{"formula": "a-SiO₂ slab with 4.1 surface OH per nm²", "case": "reaction O-H* + SiH3(NSi2H6) → O-SiH3* + disilazane, 1.45 nm² cell, gas at 10 Pa", "xc": "transition-state theory on HSE06-D3(BJ)//r2SCAN+rVV10", "remark": "not checked against measurements; one patch of a glass that a learned potential made; the slab has a lower form", "log10 of the desorption rate constant of the gaseous product in s⁻¹ at 250 °C": 12.6}